According to r2SCAN+rVV10, black orthorhombic CsPbI₃ has a Pb s character of the valence band edge of 21 %.
According to r2SCAN+rVV10, the rubidium lead chloride RbPbCl₃ (space group Pnma) has a Pb s character of the valence band edge of 28 %.
According to r2SCAN+rVV10, Pb₅Mg₂Te₂I₁₀ (space group P3̄m1) has a Pb s character of the valence band edge of 21 %.